- LaHCl2 [R3m]: r2SCAN+D3(BJ) CBM effective mass 3.32 mₑ
- Sr2CaMg3 [P4/mmm]: r2SCAN meta-GGA lattice parameter along the a axis 4.116 Å, c 12.42 Å, volumetric mass density 2.274 g cm⁻³, mean nearest-neighbour (NN) spacing 3.532 Å, separation of the closest pair of atoms 3.452 Å
- Ag5Cu4 [P31m]: r2SCAN+D3(BJ) formation energy from the elements 0.13 eV per atom
- Zr3Pt2AuAl3 (10-10) surface [P-62m], 5.9 Å thick film: r2SCAN+SOC computed band gap 0.00 eV
- AsP3 [Cm], sheet, 1 layer: HSE06+D3(BJ) (remark: doubtful: it includes the strain energy of another functional's geometry) formation energy from the elements 0.24 eV per atom
- FePt2Ni6 (100) surface [C2/m], 7.7 Å thick film: PET-OMat-S (machine-learned potential) E_surf 2.35 J m⁻²
- VWC2 [P4/mmm]: GGA-PBEsol N(E) within ~0.4 eV of EF 0.550 states/eV per atom
- ordered Hf1.5Zr0.5Fe2Cu [P1]: HSE06 hybrid DFT N(E) within ~0.4 eV of EF 0.492 states/eV per atom
- Fe7Co (100) surface [I4/mmm], 9.9 Å thick film: HSE06 hybrid DFT (remark: doubtful) spin polarization P close to the Fermi level -56.39 %
- Sc3NiAu2 (10-10) surface [P-3m1], 12.1 Å thick film: SevenNet-0 (machine-learned potential) E_surf 0.92 J m⁻²
- TlNi3O6 (010) surface [C2/m], 16.9 Å thick film: GGA-PBEsol (remark: doubtful) E_surf 1.08 J m⁻²
- K2CdSnS4 (100) surface [C2], 7.1 Å thick film: HISS E_vac − E_CBM 3.22 eV
- Rh3CuGa4 [C2/m], Co substituting for Rh (12-fold site), 1 in 12: HSE12s N(E) within ~0.4 eV of EF 0.196 states/eV per atom
- PtPd4Cu3 [Pmma], neutral Pt-on-Cu antisite defect (Pt_Cu) (site 1 of 3), 32-atom simulation cell: BEEF-vdW N(E) within ~0.4 eV of EF 0.940 states/eV per atom
- AmP [Fm-3m], (110) surface, 10.0 Å film: GGA-PBEsol work function Φ 3.32 eV
- Sr2AuAl7 [P4mm], neutral native Au interstitial (Au_i), 40-site supercell, all Δμ = 0 relative to the elemental phases: PET-OMAD-S (machine-learned potential) formation energy E_f 0.81 eV